Calculated properties

Within ωB97M-V//ωB97X-D3(BJ), gaseous Ge(O)Me⁺ (cation of: methyloxogermanium) is found to have a ground-state spin multiplicity (2S + 1) of 1.
Within ωB97M-V//PBE0-D3(BJ), the gas-phase reaction InCl3 → InCl2 + Cl (remark: not checked against measurements) is found to have a reaction enthalpy for bond cleavage at 298 K of 361.9 kJ/mol, a Gibbs free energy of reaction at 298 K and 1 bar of 320 kJ/mol, a Gibbs free energy of reaction at 500 K and 1 bar of 291 kJ/mol and a Gibbs free energy of reaction at 700 K and 1 bar of 261 kJ/mol.
Within r²SCAN+rVV10, Zn on B's site in h-BN (P63/mmc) is found to have a QTAIM charge of the Zn atom with the defect in the -1 charge state of 1.15 e.
Within scalar-relativistic PBE0, a system of two uncharged Pd atoms in free space (classical trajectories on the repulsive branch of the lowest potential curve found, at the stated c.m. energy) (remark: not checked against measurements) is found to have a momentum transfer cross-section σmt at a collision energy of 100 eV of 4.91 Å², a momentum transfer cross-section σmt at a collision energy of 300 eV of 3.17 Å², a momentum transfer cross-section σmt at a collision energy of 1000 eV of 1.83 Å² and a momentum transfer cross-section σmt at a collision energy of 3000 eV of 1.02 Å².
An O atom (bonded to 2 In and 2 Zn at 1.98 to 2.23 Å) in amorphous In-Ga-Zn oxide (In:Ga:Zn = 2:1:2) (defect-free, quenched sample 2) was studied in HSE06 on r²SCAN geometries (remark: such values missed their lab check; a learned potential made the glass), where its ¹⁷O C_Q equals -2.00 MHz.
Within r²SCAN+rVV10, Ru_3 cluster on the clean TiN(100) surface (most stable three-dimensional or standing geometry) is found to have a shortest Ru-Ru bond length in the cluster of 2.34 Å, a d_min(N_surf) of 1.96 Å, a qB(cluster) of -0.87 e, a net spin magnetization of the cluster by Hirshfeld partitioning of 3.2 μB and a binding energy of the cluster to the surface, relative to the free cluster in the same frozen geometry (positive if bound) of 6.05 eV.
Within LAK on r²SCAN geometries, the O atom (of those within 4 Å) whose 1s level changes most at an O vacancy holding one H (charge +1) in amorphous Ga-Zn oxide (Ga:Zn = 2:1) (remark: such values missed their lab check; a learned potential made the glass; some sites include a lasting rearrangement of the glass) is found to have an average magnitude of C_Q = e²qQ/h for ¹⁷O across 6 sites of 4.44 MHz, a ¹⁷O NMR quadrupolar coupling magnitude abs(C_Q), lowest of 6 sites of 2.36 MHz, an unsigned ¹⁷O QCC (C_Q), max. over 6 sites of 6.09 MHz and a variability (1 SD) in the magnitude of the ¹⁷O QCC (C_Q) across 6 sites of 1.51 MHz.
a free-standing (001) slab of polar orthorhombic (Pca21) Hf₀.₅Zr₀.₅O₂ with 4 cation layers (polar axis: c, ordering: alternate Hf and Zr planes, adsorbates per 26 Å²: 1 OH⁻ on positive face, 1 H⁺ on negative face) was studied in LDA on r²SCAN+rVV10 geometries (remark: not checked against measurements; sensitive to the arrangement of H), where its ΔE_vac (P+ surface minus P− surface) equals 0.10 eV.
Within r²SCAN ΔSCF on r²SCAN+rVV10 geometries, a surface W atom (bonded to 10 W, and to C of the adsorbate; level with the adsorbate-free surface's top heavy atom; one of 2 alike) beside the adsorbed product of the step Ru(dmbd)(CO)3 → Ru(dmbd)(CO)2* + CO* (dmbd = 2,3-dimethylbutadiene) on bare W(110) (coverage 0.88 per nm²) (remark: its lab check passed, but had no case like this; the product may have lower forms) is found to have a W 4f7/2 binding energy (referenced to the Fermi level, calibrated to one measured line) of 30.98 eV, a W 4f7/2 CLS relative to the substrate component of -0.41 eV, a W 4f7/2 initial-state shift vs. the substrate line of -0.35 eV and a screening component of the substrate-referenced tungsten 4f7/2 binding-energy shift of -0.06 eV.
the reaction Al(CH3)3Br* + TiBr3* → Al(CH3)2Br* + Ti(CH3)Br3* on Al-terminated Al3Ti(110) was studied in harmonic transition-state theory on RPBE//rev-vdW-DF2 (remark: the program warned about an electronic state; close to its periodic image, so may depend on the cell's size; the saddle is only one stage's, and another may be higher; DFT didn't follow the whole path), where its log10(kf/s⁻¹) at 200 °C, per site at unit coverages equals 6.9, its log10(kf/s⁻¹) at 300 °C, per site at unit coverages equals 7.7 and its log10(kf/s⁻¹) at 400 °C, per site at unit coverages equals 8.2.
the polar Pca2₁ phase of HfO₂ with 12.5 cat.% Al and compensating vacancies on 3.12% of O sites ((111) film, 0% epitaxial strain, one Hf₂₈Al₄O₆₂ SQS supercell) was studied in r2SCAN meta-GGA (remark: not checked against measurements; a more distorted form of the stress-free polar phase is lower), where its lattice constant a equals 5.272 Å, its cell length b equals 4.974 Å and its lattice constant c equals 5.041 Å.
Within ωB97M-V//r²SCAN+rVV10, HfCl4 adsorbed on a full inhibitor layer of bis(dimethylamino)dimethylsilane (bound by SiMe2(NMe2)2 + H* → SiC4H12N* + C2H7N; 2.3 per nm²), less one molecule per cell, on hydroxylated monoclinic ZrO₂(1̄11) with 4.5 bridging OH nm⁻² (in-plane cell area 1.33 nm²) (remark: not checked against measurements; includes a rearrangement of the surface) is found to have an energy of molecular adsorption, with negative values meaning bound of -3.58 eV.
Within HSE06 on r²SCAN+rVV10 geometries, m-HfO₂ (space group P21/c) with substitutional Sc at 12.5% of cation sites and F at 6.25% of anion sites (unstressed, disorder represented by a single Hf₂₈Sc₄O₆₀F₄ quasirandom cell) (remark: not checked against measurements) is found to have a calculated electronic band gap (counting any defect levels) of 5.8 eV.
The reaction PH3(g) → PH2* + H* (dissociative adsorption) at the two atoms of the upper terrace's last dimer (bare Si and bare Si) on otherwise H-covered Si(001)-(2×1) with SB steps (rebonded) (in-plane supercell area 4.73 nm²) was studied in transition-state theory on HSE06-D3(BJ)//r²SCAN+rVV10 with a CCSD(T) cluster correction (remark: r2SCAN+rVV10 missed its lab check on barriers), where its log10 r (r in s⁻¹ per free site), from the gas phase at 1 Torr and 400 °C equals 2.5, its log10 r (r in s⁻¹ per free site), from the gas phase at 1 Torr and 600 °C equals 2.5, its log10 r (r in s⁻¹ per free site), from the gas phase at 1 Torr and 800 °C equals 2.5, its log10 r (r in s⁻¹ per free site), from the gas phase at 1 Torr and 1000 °C equals 2.6, its common logarithm of the rate constant in s⁻¹ for the adsorbed reactant to cross the barrier at 400 °C equals 7.8 and its common logarithm of the rate constant in s⁻¹ for the adsorbed reactant to cross the barrier at 600 °C equals 8.9.
The reaction Ru(acac)3* → Ru(acac)3(g) at the added Ru atom (originally bonded to 3 Ru) on Ru(0001) (one adatom) (1.57 nm² slab cell) was studied in RPBE//r²SCAN+rVV10 (remark: not checked against measurements; crowded by its periodic images; its electronic state is in doubt), where its energy change on desorption of the etch product equals -1.65 eV.
Within a mean-field microkinetic model on optB88-vdW//rev-vdW-DF2 (worse than guessing on published processes), thermal ALD of Ir on Ir(111) from Ir(acac)3, then O3, then H2 (doses: 10 Pa for 2 s then 100 Pa for 10 s then 100 Pa for 10 s, with 5 s purges, acac: acetylacetonate) (remark: this model missed its lab check; the model has no sink for the precursor's carbon, so any that stays limits growth; self-limited growth) is found to have a net areal density of Ir atoms added per cycle at 200 °C of 0.68 atoms/nm² and a net areal density of Ir atoms added per cycle at 300 °C of 0.74 atoms/nm².
gaseous Rh(EtCp)(chd) (10 Pa in 100 Pa of N2, chd: 1,3-cyclohexadiene) was studied in unimolecular rate theory on CCSD(T)//PBE0-D3(BJ) (remark: the same calculation in ωB97M-V missed its lab check on main-group rates; faster routes may be missing; the fastest channel needs a change of spin, so may be far slower), where its log10 of the upper limit to the total single-step unimolecular decomposition rate in s⁻¹ at 100 °C equals -29.5, its log10 of the upper limit to the total single-step unimolecular decomposition rate in s⁻¹ at 200 °C equals -18.8, its log10 of the upper limit to the total single-step unimolecular decomposition rate in s⁻¹ at 300 °C equals -11.8, its log10 of the upper limit to the total single-step unimolecular decomposition rate in s⁻¹ at 400 °C equals -6.9 and its T(k_tot,upper = 0.01 s⁻¹) for one-step unimolecular decomposition equals 545 °C.
Within r²SCAN-D4//ωB97X-D3(BJ), the gas-phase dissociative ionization e⁻ + Hf(vinyl)(OMe)3 → Hf(OMe)3 + C2H3⁺ + 2 e⁻ (remark: not checked against measurements) is found to have a thermochemical threshold at 0 K of 12.23 eV.
a stack of HfO2 on In-terminated InAs(001) (interface 1, the upper cation-terminated (001) face of InAs against HfO2) was studied in HSE06 hybrid DFT (remark: one small model of the interface; this method missed its lab check), where its valence band discontinuity, Ev(InAs) − Ev(amorphous HfO₂) equals 2.46 eV and its electron barrier height from the InAs CBM to the amorphous HfO₂ CBM equals 2.85 eV.
A copper dopant on a gallium site in β-Ga₂O₃ (q = +1, S = 3/2, 6-fold coordinated Ga site with a mean O–Ga distance of 2.00 Å, approximate Cs symmetry) was studied in HSE06 hybrid DFT, where its total net spin on copper atoms equals 1.08 electrons, its total net spin on gallium atoms equals -0.02 electrons and its total net spin on oxygen atoms equals 1.94 electrons.
The band of the antisymmetric Si-H stretch of SiH3 bonded to Si (4 modes per cell) at the reacting site after the step Si2H6(g) → SiH3* + SiH3* (at the two atoms of one dimer (bare Si and bare Si)) on otherwise H-saturated 2×1 Si₀.₂₅Ge₀.₇₅(001) surface (2.5 nm² per periodic cell) was studied in DFT (PBEsol) (remark: the product may have lower forms), where its ⟨d⟩ of the stretching bonds equals 1.501 Å.
Within transition-state theory on ωB97M-V//r²SCAN+rVV10, the reaction O-H* + (O)2AlCl* → (O)3Al* + HCl (later ligand exchange; following O-H* + AlCl3 → O-AlCl2* + HCl and then O-H* + O-AlCl2* → (O)2AlCl* + HCl; the grafted Al is bonded to two O and one OH of the surface) on amorphous SiO₂ surface with an OH density of 4.1 nm⁻² (in-plane supercell area 1.45 nm²) (remark: r2SCAN+rVV10 missed its lab check on barriers; one patch of a glass that a learned potential made; the products lie above the transition state) is found to have a log10[k(100 °C)/s⁻¹] of 0.1, a log10[k(200 °C)/s⁻¹] of 2.8, a log10[k(300 °C)/s⁻¹] of 4.6 and a log10[k(400 °C)/s⁻¹] of 5.9.
Within r²SCAN+rVV10, one Ar atom in amorphous GeS2 (at one cell's bottleneck, in a ring of 9 Ge and 9 S atoms, centred 2.43 Å from the nearest atom of the undisturbed glass, closest contact Ar to S 3.12 Å, at the transition state) (remark: a learned potential made the glass; the top is approximate, as no saddle converged) is found to have a highest harmonic frequency of the guest (host atoms fixed) of 140 cm^-1 and a harmonic wavenumber ν̃ of the 2nd highest guest mode in a rigid glass matrix of 100 cm^-1.
Within one-shot HSE06 on r²SCAN+rVV10 orbitals and geometries, the 5-cation-layer unsupported (011) slab of polar Pmn2_1 HfO₂ (orientation referred to a 3.4 Å × 5.1 Å × 3.8 Å cell, in-plane strain εxx = εyy = +1.5%, uncovered faces) (remark: not checked against measurements; the k-mesh can miss a band edge) is found to have an ionization potential (IP) on the positive-polarization side of 8.04 eV, an ionization potential of the negatively polarized surface of 8.04 eV, an electron affinity (EA) on the face with positive polarisation charge of 2.12 eV, an electron affinity χ of the negatively poled surface of 2.12 eV and a calculated electronic band gap (counting any surface states) of 5.9 eV.
the gas-phase reaction AlF3 + H2S → AlF2(SH) + HF was studied in transition-state theory on r²SCAN-D4//PBE0-D3(BJ) (remark: not checked against measurements; the saddle lies below the separated products; the barrier from the reactants' complex may be much higher), where its log10 of the rate per molecule in s⁻¹ at a co-reactant partial pressure of 100 Pa and 200 °C equals 0.3, its log10 of the rate per molecule in s⁻¹ at a co-reactant partial pressure of 100 Pa and 300 °C equals 1.5 and its log10 of the rate per molecule in s⁻¹ at a co-reactant partial pressure of 100 Pa and 400 °C equals 2.3.
Within r2SCAN meta-GGA, an O atom (bonded to 2 Ga and 2 Zn; 3.45 Å from the defect) at interstitial H (charge -1; as a hydroxyl; nearest metals Zn at 2.3 Å, Zn at 2.4 Å, Ga at 2.6 Å, Ga at 2.6 Å and Ga at 2.9 Å) in amorphous Ga-Zn oxide (Ga:Zn = 1:2) (remark: such values missed their lab check; a learned potential made the glass; metals trap two of the electrons, and in HSE06 such forms are almost never as stable as charge +1; the sign means little, as η is near 1) is found to have a ¹⁷O C_Q of 2.53 MHz and an electric-field-gradient (EFG) asymmetry η of 0.97.
Within PBE0-D3(BJ)//ωB97X-D3(BJ), the gas-phase dissociative ionization e⁻ + TiF4(NHMe2) → TiF4⁺ + HNMe2 + 2 e⁻ (remark: not checked against measurements) is found to have a thermochemical threshold at 0 K of 15.22 eV.
Trimethylgallium adsorbed on a full inhibitor layer of aniline (bound by aniline + OH* → C6H6N* + H2O; 4.5 per nm²) on amorphous Al₂O₃ surface with an OH density of 7.2 nm⁻² (in-plane cell area 1.11 nm²) was studied in transition-state theory on r²SCAN+rVV10 (remark: not checked against measurements; one patch of a glass that a learned potential made; the slab has a lower form; with estimated vibrations), where its decadic logarithm of the molecular desorption rate constant in s⁻¹ at 150 °C equals 12.4.
Within rev-vdW-DF2//r²SCAN+rVV10, the reaction H2O(g) → O(surface) + H2(g) on initially bare Al(111), after adsorbing 7.3 O per nm² (0.83 nm² cell) (remark: r2SCAN+rVV10 missed its lab check) is found to have an avg. reaction energy, zero to current coverage of -2.25 eV.
CsCl-structured IrAl(110) dosed with 7.9 O atoms per nm² at random positions and annealed (ensemble average over 2 supercells, each 101 Å² in surface area) was studied in PBEsol + SOC + Boltzmann transport (remark: the same calculation in r2SCAN missed its lab check on pure metals; a wider cell would probably scatter more), where its drift-momentum loss fraction 1 − p on electron scattering (specular = 0) equals 0.408, its Δρ·d per surface, thick-film limit, averaged over current directions equals 17.71 μΩ cm nm, its Δρ·d per surface, thick-film limit, I ∥ [001] equals 14.48 μΩ cm nm and its Δρ·d per surface, thick-film limit, I ∥ [11̄0] equals 20.82 μΩ cm nm.
Within HSE06 on r²SCAN+rVV10 geometries, the polar Pca2₁ phase of HfO₂ with 12.5 cat.% Gd and 12.5 cat.% Nb (unstressed, disorder represented by a single Hf₂₄Gd₄Nb₄O₆₄ quasirandom cell) (remark: not checked against measurements; 4f levels left out) is found to have a calculated electronic band gap (counting any defect levels) of 4.5 eV.
Within PBE0-D3(BJ)//ωB97X-D3(BJ), the gas-phase dissociative ionization e⁻ + MoCl4(NCMe)2 → MoCl4(NCMe)⁺ + MeCN + 2 e⁻ (NCMe: acetonitrile) (remark: not checked against measurements) is found to have a thermochemical threshold at 0 K of 8.59 eV.